Calculated properties

zinc monoxide [F-43m] by DFT-PBEsol → calculated band gap 0.6 eV; vs observed: band gap 3.27 eV (zinc blende)
Zr4Mg5 [I4/mmm], ε_biax = -1% in the (110) plane by DFT-HSE06 → calculated band gap 0.0 eV
InYb3N2 [P6_3/mmc] by DFT-PBEsol (remark: 4f levels left out) → calculated band gap 0.0 eV
LuAu2 [P6/mmm], +1.2% uniaxial strain along [0001] by DFT-HSE06 → calculated band gap 0.0 eV